{"compound": "Cd7S3Se2Te2", "space_group": "Imm2", "system": "-0.5% biaxial strain in the (010) plane", "method": "DFT-PBE", "conduction-band effective mass [mₑ]": 0.07}
{"compound": "1T-TiSe2", "system": "at p = 2 GPa", "method": "GFN1-xTB (tight binding)", "remark": "doubtful: it relaxed to a cell whose proportions differ from the given one's by over 8%", "mean density of states in a window of roughly ±0.2 eV centred on EF [states/eV per atom]": 0.760, "average band velocity magnitude at EF [10⁵ m/s]": 1.033}
{"compound": "YScN2 (yttrium scandium nitride)", "space_group": "P3m1, no. 156", "method": "PET-MAD-S 1.6 (machine-learned potential)", "remark": "without LO-TO splitting", "maximum zone-center phonon frequency (no LO-TO splitting) [cm-1]": 609}
{"compound": "NiAg", "space_group": "P4/mmm", "method": "RPBE", "average band velocity magnitude at EF [10⁵ m/s]": 2.646, "largest atomic spin magnetic moment [Bohr magnetons]": 0.346}
{"compound": "Hf4Al2CN", "space_group": "P-3m1, no. 164", "method": "PET-OMat-S (machine-learned potential)", "modulus of rigidity (Hill average) [GPa]": 94.43, "VRH-averaged elastic modulus E [GPa]": 231.8, "single-crystal elastic constant C11 [GPa]": 264.5, "single-crystal elastic constant C12 [GPa]": 66.78, "single-crystal elastic constant C13 [GPa]": 90.94, "single-crystal elastic constant C33 [GPa]": 249.3}
{"compound": "RhCu2Al6", "space_group": "C2/m", "system": "at 15 GPa", "method": "rSCAN", "remark": "doubtful", "mean density of states in a window of roughly ±0.2 eV centred on EF [states/eV per atom]": 0.247}
{"compound": "ordered Sn0.5Si0.5O2", "space_group": "C2/c, no. 15", "method": "HSE06@PBE", "calculated bandgap energy [eV]": 4.4}
{"compound": "HfTiVN3", "space_group": "I4mm", "method": "DFT-PBEsol", "cell parameter a [Å]": 3.032, "c lattice constant [Å]": 12.91, "ρ_calc [g/cm³]": 8.933, "mean distance to the closest neighbouring atom [Å]": 2.054, "shortest Ti–X distance (X in the first shell) [Å]": 1.994, "d_max from Ti to its first coordination shell [Å]": 2.289}
{"compound": "zinc-blende AlP", "space_group": "F-43m, no. 216", "system": "+1% (001) biaxial strain", "method": "GFN1-xTB (tight binding)", "strain energy [meV/atom]": 1.319, "avg. in-plane stress (+ = tension) [GPa]": 0.940}
{"compound": "K2O6BrCl", "space_group": "R3m, no. 160", "system": "+3.6% axial strain in the [1-100] direction", "method": "DFT-PBEsol", "cell volume per atom [A^3/atom]": 17}
{"compound": "NiVOF5", "space_group": "P32, no. 145", "method": "DFT (r2SCAN)", "net spin moment [μ_B/atom]": 0.1}
{"compound": "TiTe2", "system": "sheet", "method": "DFT (LDA)", "mean density of states in a window of roughly ±0.2 eV centred on EF [states/eV per atom]": 0.500}